When a Ga atom (bonded to 4 O at 1.84 to 1.86 Å) in low-density amorphous InGaZnO4 (5.24 g/cm³) (no defects, quench #6) is calculated with r²SCAN (remark: such values missed their lab check; a learned potential made the glass), the gallium-71 quadrupolar coupling C_Q is 10.6 MHz and the EFG tensor asymmetry is 0.72.